Simulation summary

Sc3Rh2In3 in P-62m, (10-10) surface, slab thickness = 12.8 Å by HISS (remark: doubtful: it includes the strain energy of another functional's geometry) => specific surface energy 1.56 J/m2
Y6AsN2S2 in C2/m, (110) surface, slab thickness = 15.9 Å by GGA-PBEsol => specific surface energy 1.18 J/m2
CoRhAs2 in P21/m, (010) surface, slab thickness = 5.3 Å by r2SCAN-L (remark: doubtful: it includes the strain energy of another functional's geometry) => specific surface energy 1.20 J/m2
MgPb2SSe2 in Imm2, (010) surface, 11.8 Å film by GGA-PBEsol => specific surface energy 0.19 J/m2
YSc2Al in P4mm, (110) surface, slab thickness = 7.0 Å by HSEsol (remark: doubtful: it includes the strain energy of another functional's geometry) => specific surface energy 1.18 J/m2
ZrTi3Nb3 in P21/m, (100) surface, slab thickness = 13.3 Å by HSE (remark: doubtful: it includes the strain energy of another functional's geometry) => specific surface energy 2.06 J/m2
NiAg2Cu4 in R3m, (11-20) surface, slab thickness = 4.0 Å by WC (remark: doubtful: it includes the strain energy of another functional's geometry) => specific surface energy 1.81 J/m2
L10 VPt, (101) surface, slab thickness = 19.8 Å by r²SCAN => specific surface energy 2.40 J/m2
Cd3Hg2Se5 in R3m, (11-20) surface, slab thickness = 8.6 Å by BEEF-vdW (remark: doubtful: it includes the strain energy of another functional's geometry) => specific surface energy 0.25 J/m2
HfPdSi2 in Pmc21, (010) surface, 20.9 Å film by r2SCAN+rVV10+SOC (remark: doubtful: it includes the strain energy of another functional's geometry) => specific surface energy 2.82 J/m2
GaAl3N2P2 in P3m1, (11-20) surface, 8.7 Å film by r2SCAN+rVV10 => specific surface energy 0.61 J/m2
Hf3NbCN2 in Imm2, (010) surface, slab thickness = 11.3 Å by r²SCAN => specific surface energy 1.59 J/m2
LaAg2Sn2 in I4/mmm, (100) surface, slab thickness = 6.8 Å by LDA (remark: doubtful: it includes the strain energy of another functional's geometry) => specific surface energy 1.18 J/m2
MnIr2Ni6 in P-1, (001) surface, 10.8 Å film by MACE-MPA-0 (machine-learned potential) (remark: not the ground state) => specific surface energy 2.56 J/m2
SrSeO3 (strontium selenite) in Pnma, (100) surface, slab thickness = 6.2 Å by GGA-PBEsol => specific surface energy 0.27 J/m2
Mg8Bi in I4/mmm, (110) surface, slab thickness = 13.7 Å by GGA-PBEsol => specific surface energy 0.78 J/m2